When Sn₄Se₅S₃ (space group No. 8) (+4.5% strain along [001], no Poisson relaxation) is calculated with PBE+D3(BJ) (remark: doubtful), the effective mass of electrons is 0.45 m_e. We ran LDA on BaMg₂P₂ (space group No. 164) and found that its effective mass of electrons is 0.38 m_e. We ran LAK on GaAlBN₃ (space group No. 156) and found that its effective mass of electrons is 0.42 m_e. We ran PBE+D3(BJ) on CsCNS (space group No. 62) ((001)-plane biaxial strain: -1%) and found that its effective mass of electrons is 0.92 m_e. When CsKH6HfO6 (space group R3) is calculated with r2SCAN, the effective mass of electrons is 0.46 m_e. We ran PBE on SnZr₂GeO₈ (space group No. 25) and found that its effective mass of electrons is 0.29 m_e. When Ba4GaTaO8 (space group C2/m) (+2.4% uniaxial strain along [100]) is calculated with PBEsol (remark: doubtful), the effective mass of electrons is 1.62 m_e. When Cd₂YNbO₆ (space group No. 9) is calculated with r2SCAN, the effective mass of electrons is 0.66 m_e. We ran optB88-vdW on Ba₃Ti₂PbO₉ (space group No. 65) and found that its effective mass of electrons is 0.48 m_e. We ran PBEsol on CdZn₃SeTe₃ (space group No. 156) (remark: doubtful: the gap is so narrow that the bands may be inverted) and found that its effective mass of electrons is 0.07 m_e. When HfSiO₄ (space group No. 216) is calculated with PBE, the effective mass of electrons is 0.65 m_e. We ran LAK on PbSi2N4 (space group I-42d) and found that its effective mass of electrons is 0.28 m_e. We ran PBE+D3(BJ) on berlinite (AlPO₄) (space group No. 154) and found that its effective mass of electrons is 0.52 m_e. When Sc₂Ge₂Se₅ (space group No. 164) is calculated with r2SCAN+rVV10, the effective mass of electrons is 0.28 m_e. When Sn₂Ge₂SSe₃ (space group No. 6) is calculated with LDA (remark: doubtful), the effective mass of electrons is 0.22 m_e. We ran GFN1-xTB (tight binding) on SiGe (space group C2/c) (at 1.5 GPa) (remark: doubtful: the gap is so narrow that the bands may be inverted) and found that its effective mass of electrons is 0.31 m_e. When Pb2AlTaO6 (space group P4/mmm) is calculated with PBEsol (remark: doubtful), the effective mass of electrons is 0.41 m_e. We ran PBEsol on ScYAl₂O₆ (space group No. 155) and found that its effective mass of electrons is 3.09 m_e. We ran PBE on LiBaLaTeO₆ (space group No. 216) (at a pressure of 16 GPa) and found that its effective mass of electrons is 0.97 m_e. We ran WC on Ba₂CaWO₆ (space group No. 87) ((110)-plane biaxial strain: +2.4%) and found that its effective mass of electrons is 0.86 m_e. We ran PBEsol on Si3GeO8 (space group P1) and found that its effective mass of electrons is 0.66 m_e. We ran PBEsol on OsSnO (space group No. 31) (+2.4% equibiaxial strain in (001), other strain components zero) (remark: doubtful: the gap is so narrow that the bands may be inverted) and found that its effective mass of electrons is 0.68 m_e. When LuScGaN₃ (space group No. 107) is calculated with PBE (remark: doubtful: the gap is so narrow that the bands may be inverted), the effective mass of electrons is 0.20 m_e. We ran mBJ on MgInAlO₄ (space group No. 160) and found that its effective mass of electrons is 0.42 m_e.